Computed values

formula  space group  theory  result
Rb3NiO2  P42/mnm  r2SCAN+rVV10  μ_Ni 0.82 Bohr magnetons; μ_O 0.10 Bohr magnetons
Zr2V3Si  P63/mmc  r2SCAN  μ_Zr -0.04 Bohr magnetons
MoFePt2  I4/mmm, no. 139  r2SCAN  μ_Mo -0.89 Bohr magnetons; μ_Fe 3.08 Bohr magnetons; μ_Pt 0.04 Bohr magnetons
Ti4VMn  C2/m, no. 12  r2SCAN  μ_V 1.49 Bohr magnetons; μ_Mn -3.34 Bohr magnetons
RbNp(SO4)2  P21/c, no. 14  r2SCAN  μ_Np 3.55 Bohr magnetons
Fr2AmF8  I4/mmm, no. 139  r2SCAN  μ_Am 3.21 Bohr magnetons; μ_F -0.07 Bohr magnetons
Co2MnV3(PO4)6  P1, no. 1  r2SCAN+U  μ_Mn 3.31 Bohr magnetons
Cs2MnAuBr6  I4/mmm, no. 139  r2SCAN+U+rVV10  μ_Mn 4.32 Bohr magnetons; μ_Au -0.30 Bohr magnetons
NaAg2CrBr6  R3  r2SCAN+U+rVV10  μ_Cr 2.93 Bohr magnetons
Cu2MgAlS4  I-42m, no. 121  r2SCAN  μ_Cu 0.26 Bohr magnetons; μ_S 0.07 Bohr magnetons
Fr2LiCeI6  Fm-3m  r2SCAN+U  μ_Ce 1.03 Bohr magnetons
C6HN2OS4  Fdd2, no. 43  r2SCAN+rVV10  μ_O 0.05 Bohr magnetons